Calculated properties

1. clean Si(100)-p(2×2) with buckled dimers, surface Si atom (bonded to H and 3 Si; 0.3 Å below the adsorbate-free surface's top heavy atom) beside reacted HCl (split into Cl (on Si) and H (on Si)), at a coverage of 0.85/nm²: HSE06 ΔSCF on r2SCAN+rVV10 geometries (remark: other products may be lower) Si 2p3/2 XPS peak position on a binding-energy scale zeroed at the adsorbate-free surface's vacuum level and calibrated with one measured line 104.64 eV, Si 2p3/2 CLS relative to the substrate component 0.35 eV